Computed values

We ran HSE06 on r2SCAN geometries on an O vacancy with one H 3.9 Å away (charge 0; as H on metal; the missing O was bonded to 1 In, 2 Ga and 1 Zn; the metals nearest to the vacant site are In at 2.0 Å, Zn at 2.3 Å, Zn at 2.4 Å, In at 2.6 Å and Zn at 3.5 Å) in InGaZnO₄ (amorphous, low density, 5.24 g/cm³) (remark: not checked against measurements; a learned potential made the glass; it may ionize in a larger cell; this form is never the stable one in HSE06) and found that its standard deviation of the whole ESR pattern from In, Ga and H hyperfine splittings is 370.8 mT, its standard deviation of the whole ESR pattern from In, Ga and H hyperfine splittings (without the nucleus that adds most) is 59.9 mT and its participation ratio of the spin (as a share of a cell of about 170 atoms) is 0.044.